hexagonal NbV<sub>2</sub> in P6<sub>3</sub>/mmc, Mn atom occupying a vanadium lattice site (Mn<sub>V</sub>) (6-fold site), 1/24 substitution / DFT-HSE06 / substitution energy 1.03 eV
KZrTe2 in R3m, Br substituting for Te (site 2 of 2), 1 in 14 / DFT-r2SCAN (remark: doubtful: the cells may differ in a second way, such as a distortion that only some of them made, so their differences needn't come from the stated change) / mean distance from the doped site to its 3 nearest neighbours 3.208 Å
tetragonal Co<sub>5</sub>NiS<sub>8</sub> in I-4m2, neutral Ni on the S site (NiS) (next to 3 Co and 1 Ni), 28-site supercell / GAM / density of states within about 0.4 eV of the Fermi level 0.916 states/eV per atom
tetragonal WRuNi<sub>2</sub> in P4/mmm / DFT-r2SCAN / elastic constant C33 404.1 GPa / elastic constant C44 171.3 GPa / Poisson's ratio (Hill average) 0.298 / longitudinal speed of sound in a polycrystal 5.912 km/s / transverse speed of sound in a polycrystal 3.171 km/s / elastic Debye temperature 454.4 K
orthorhombic Ga<sub>8</sub>P<sub>6</sub>AsSb in Amm2 / DFT-PBEsol (remark: doubtful) / mean electronic relative permittivity 11.90 / long-wavelength refractive index (mean over directions) 3.449
orthorhombic In<sub>2</sub>GaTe<sub>2</sub>Se in Imm2 / PET-OMAD-S (machine-learned potential) / volume 26.0 Å³ per atom
monoclinic Sc<sub>3</sub>Ni<sub>7</sub>P<sub>4</sub> in C2/m / DFT-r2SCAN / density of states within about 0.4 eV of the Fermi level 0.579 states/eV per atom
hexagonal Sc<sub>3</sub>RuCo<sub>2</sub>Sn<sub>3</sub>(10-10) in P-62m, 12.8 Å thick film / BEEF-vdW (remark: doubtful: it includes the strain energy of another functional's geometry) / surface energy 1.42 J/m²
cubic Fr<sub>2</sub>PdBr<sub>6</sub> in Fm-3m / DFT-r2SCAN / mean electron effective mass 0.70 electron masses
orthorhombic Zr<sub>3</sub>Ti<sub>5</sub>N<sub>8</sub> in F222, P atom occupying a N lattice site (PN) (site 2 of 5), 1/16 substitution / r2SCAN+rVV10 / substitution energy 3.91 eV
monoclinic In<sub>8</sub>Al<sub>2</sub>As<sub>8</sub>BiSb in Pm / r2SCAN-L / volume 29.2 Å³ per atom
tetragonal TaNb<sub>2</sub>Mn<sub>3</sub> in P4/mmm, neutral H at an interstitial site (H<sub>i</sub>), 24-site supercell / DFT-r2SCAN / largest shift of a host atom 0.103 Å
orthorhombic La<sub>3</sub>Pt<sub>3</sub>P<sub>2</sub>(010) in Cmcm, 11.0 Å thick film / r2SCAN+SOC / theoretical band gap 0.00 eV
monoclinic Mg<sub>2</sub>Rh in C2/m / PET-MAD-S 1.6 (machine-learned potential) / volume 16.6 Å³ per atom
β-TeO<sub>3</sub>, Pt atom occupying a Te lattice site (PtTe), 1/8 substitution / DFT-PBEsol / net spin moment of the cell 1.996 μB / largest spin moment on one atom 0.481 μB
1T-PtS<sub>2</sub> in P-3m1, Re atom occupying a Pt lattice site (RePt), 1/9 substitution / DFT (LDA) (remark: doubtful: it includes the strain energy of another functional's geometry) / substitution energy 1.63 eV
monoclinic SrVP<sub>2</sub>O<sub>8</sub> in C2/m, neutral Sr vacancy (Vac<sub>Sr</sub>), 48-site supercell / HISS (remark: doubtful) / theoretical widest gap near the Fermi level 2.107 eV
gamma′-TiCo<sub>3</sub>, Au atom occupying a Co lattice site (AuCo), 1/24 substitution / MACE-MPA-0 (machine-learned potential) / substitution energy 0.32 eV
RuB2 in Pmmn, Mo substituting for Ru, 1 in 8 / AM05 (remark: doubtful: the average over energy may be far from the value at the Fermi level itself, and can even change the other way) / density of states within about 0.4 eV of the Fermi level 0.203 states/eV per atom
tetragonal ZnTa<sub>2</sub>O<sub>6</sub> in P4<sub>2</sub>/mnm, C atom occupying an O lattice site (CO) (site 1 of 2), 8.33% C doping / DD-r2SCANH / theoretical widest gap near the Fermi level 2.501 eV / theoretical gap between filled and empty levels 2.501 eV / net spin moment of the cell 2 μB / largest spin moment on one atom 1.076 μB [observed: undoped ZnTa2O6 (Pbcn): band gap 4.36 eV]
Sc<sub>3</sub>RuAg<sub>2</sub>, (110) slab, approximately 9 Å thick, indexed in the unit cell of the ordered structure / DFT (LDA) / density of states within about 0.2 eV of the Fermi level 0.898 states/eV per atom
monoclinic SrMg<sub>5</sub>Se<sub>2</sub>S<sub>4</sub> in C2 / DFT-PBEsol / formation energy -1.48 eV per atom
TiBr2I in Amm2, neutral Br vacancy (site 2 of 3), 32-atom cell, from the pure elements / rVV10 / formation energy 2.91 eV
monoclinic Fr<sub>2</sub>Ag<sub>4</sub>Cu<sub>2</sub>Te<sub>3</sub>S in Cm / DFT-r2SCAN / mean distance from Te to its 3 nearest neighbours 2.600 Å / mean distance from S to its 3 nearest neighbours 2.339 Å
trigonal HfZr<sub>3</sub>Al<sub>2</sub>C<sub>2</sub> in P3m1, neutral C self-interstitial (C<sub>i</sub>), 32-atom host supercell, chemical potentials taken from the elemental phases / DFT-HSE06 (remark: doubtful: it includes the strain energy of another functional's geometry) / formation energy 1.37 eV
monoclinic Cs<sub>4</sub>Re<sub>6</sub>Se<sub>13</sub> in C2/c / PET-OMat-S (machine-learned potential) / formation energy -0.68 eV per atom
rhombohedral Sc<sub>2</sub>SbS in R3m / DFT-PBEsol / bulk modulus 85 GPa
MnNi3Te2Se2 in Cmm2 / DFT-HSE06 / density of states within about 0.4 eV of the Fermi level 0.419 states/eV per atom
tetragonal CaPd<sub>4</sub>P<sub>2</sub> in P4<sub>2</sub>/mnm / DFT-r2SCAN / lattice constant a 7.793 Å / lattice constant c 3.701 Å
hexagonal MoNiCu in P-6m2 / DFT-HSE06 / density of states within about 0.4 eV of the Fermi level 0.309 states/eV per atom
MgRh2PtB in P4/mmm, neutral B vacancy, 30-atom cell / DFT-HSE06 / density of states within about 0.4 eV of the Fermi level 0.601 states/eV per atom
tetragonal LaSc<sub>2</sub>Al<sub>2</sub>(100) in P4/mbm, 4.3 Å thick film / GAM (remark: doubtful: it includes the strain energy of another functional's geometry) / surface energy 1.67 J/m²